formula, space group, theory, result, observed
Zn(HF)2(AsF6)2, No. 2, r2SCAN+rVV10 shifted to the HSE06 gap, n(589 nm) at 50° from the a axis 1.42; n(589 nm) at 40° from c 1.42; refractive index at 589 nm for light polarized at 35° to b 1.45, -
HgNpGeI6, No. 149, r2SCAN+rVV10 shifted to the HSE06 gap, ordinary index n_o at 589 nm (E ⊥ c) 2.56; refractive index along the c axis at 589 nm 2.35, -
CaMn(BO3)2, R-3, r2SCAN+U shifted to the HSE06 gap, ordinary index n_o at 589 nm (E ⊥ c) 2.18; refractive index along the c axis at 589 nm 1.95, -
MoO3 (molybdenum trioxide), No. 191, r2SCAN shifted to the HSE06 gap, ordinary index n_o at 589 nm (E ⊥ c) 3.78; refractive index along the c axis at 589 nm 4.46, MoO3 (Pnma): refractive index = 2.3
C11H18N4O5SZn, No. 2, r2SCAN+rVV10 shifted to the HSE06 gap, refractive index at 589 nm for light polarized at 42° to b 1.59; n(589 nm) at 38° from c 1.69; n(589 nm) at 10° from the a axis 1.76, -
C2H12B2N2, No. 14, r2SCAN+rVV10 shifted to the HSE06 gap, refractive index n along [010] at λ = 589 nm 1.62; refractive index n for 589 nm light polarised normal to (001) 1.64; refractive index along the a axis at 589 nm 1.65, -
LiBeAsO4, No. 82, r2SCAN shifted to the HSE06 gap, ordinary index n_o at 589 nm (E ⊥ c) 1.68; refractive index along the c axis at 589 nm 1.67, -
Tl2Mg3Cl8, No. 12, r2SCAN shifted to the HSE06 gap+SOC, refractive index n along [010] at λ = 589 nm 1.80; refractive index along the c axis at 589 nm 1.81; index of refraction for 589 nm light polarized perpendicular to the bc-plane 1.87, -
Cu2Al2SeS3, No. 5, r2SCAN shifted to the HSE06 gap, refractive index along the a axis at 589 nm 2.52; refractive index n along [010] at λ = 589 nm 2.54; refractive index n for 589 nm light polarised normal to (001) 2.54, -
Eu(OH)Cl, No. 186, r2SCAN shifted to the HSE06 gap, ordinary index n_o at 589 nm (E ⊥ c) 1.89; refractive index along the c axis at 589 nm 1.83, -
Cu(O2)(SeO3), No. 14, r2SCAN shifted to the HSE06 gap, n(589 nm) at 23° from c 1.91; refractive index n along [010] at λ = 589 nm 2.00; n(589 nm) at 41° from the a axis 2.11, -
HgUCl4, No. 15, r2SCAN+rVV10 shifted to the HSE06 gap, refractive index at 589 nm nearly normal to the bc plane 2.02; refractive index n along [010] at λ = 589 nm 2.07; n(589 nm) at 8° from c 2.12, -